HSE06 gives an N vacancy near the Si3N4/Al0.25Ga0.75N interface, polar faces of Al0.25Ga0.75N (interface 2, Al0.25Ga0.75N (000-1) (N face)/amorphous Si3N4, d = 5.3 Å into the Si3N4, site bonded to 3 Si atoms) (remark: one site in one model; one charge is only metastable; includes a wider rearrangement of the stack; a lower state of another sort isn't counted; this method missed its lab check) a transition level above valence band of Al0.25Ga0.75N (+1/0) of 4.55 eV, a transition level below conduction band of Al0.25Ga0.75N (+1/0) of -0.83 eV, a transition level above valence band of amorphous Si3N4 (+1/0) of 3.85 eV and a transition level below conduction band of amorphous Si3N4 (+1/0) of 0.59 eV.
HSE06 predicts that a near-interface N dangling bond with mixed back bonds (two Al, one Ga) for SiO2 on polar-oriented Al0.25Ga0.75N (d = 1.0 Å into Al0.25Ga0.75N, interface 2: N-polar Al0.25Ga0.75N(000-1)/SiO2) (remark: one site in one model; this method failed its lab check on Si and SiC) has a transition level above valence band of Al0.25Ga0.75N (0/-1) of 1.78 eV.
HISS predicts that a near-interface N-Ga3 dangling bond for Al2O3 on Al0.25Ga0.75N(0001) (d = 1.2 Å into Al0.25Ga0.75N, interface 2: N-polar Al0.25Ga0.75N(000-1)/Al2O3) (remark: one site in one model; the same calculation in HSE06 failed its lab check on Si and SiC) has a transition level above valence band of Al0.25Ga0.75N (0/-1) of 1.99 eV.